Simulation summary

With PET-OMAD-S (machine-learned potential), we obtain for rhombohedral As<sub>3</sub>BIn<sub>4</sub>Sb<sub>2</sub> (R3m, no. 160) a c<sub>44</sub> of 20.69 GPa, a Poisson's ratio (Voigt–Reuss–Hill average) of 0.354, an empirically estimated Vickers hardness of 2.518 GPa, a polycrystalline P-wave velocity of 3.628 km/s, a transverse elastic wave velocity in the polycrystal of 1.723 km/s and a Debye temperature Θ<sub>D</sub> from the average sound velocity of 190.6 K.